{"compound": "Cd2Sn2PSb3", "space_group": "C2", "system": "(001)-plane biaxial strain: -2.4%", "method": "r2SCAN", "longest distance from Sn to its first shell of neighbours [Å]": 2.834, "strain normal to the (001) plane [%]": 2.312}
{"compound": "C9H8ClNO3", "space_group": "P-1", "system": "at 3 gigapascals", "method": "r2SCAN+D3(BJ)", "remark": "doubtful", "hole mass (harmonic mean over directions) [m_e]": 3.289}